Computed values

With r2SCAN+rVV10, we obtain for a single Re adatom on θ-TaN(0001), with a full layer of NH in the places of the next N (unreacted with the surface) (remark: this method missed its lab check; rests on an intact structure that is metastable against reacting with the surface; the program warned about an electronic state; the slab's magnetism may be an artefact; an idealized termination) a binding energy relative to the free atom (positive = bound) of 3.25 eV.
Calculations on a single Ru adatom on hydroxylated monoclinic HfO2(-111), with 2.3 terminal OH and 2.3 bridging OH per nm² (no reaction with the surface) with HSE06+D3(BJ)//r2SCAN+rVV10 (remark: the same calculation in r2SCAN+rVV10 missed its lab check; the intact adatom is only metastable) yield a binding energy relative to the free atom (positive = bound) of 2.47 eV.
With GGA-PBEsol, we obtain for a single Ir adatom on bare InP(110) (including any reaction with the surface) (remark: the same calculation in r2SCAN+rVV10 missed its lab check; it reacts with the surface, and a lower structure may well be missing) a binding energy relative to the free atom (positive = bound) of 7.30 eV.
With GGA-PBEsol, we obtain for Zn/RuAl(110) (single adatom, bare surface) (no reaction with the surface) (remark: the same calculation in r2SCAN+rVV10 missed its lab check) a binding energy relative to the free atom (positive = bound) of 1.94 eV.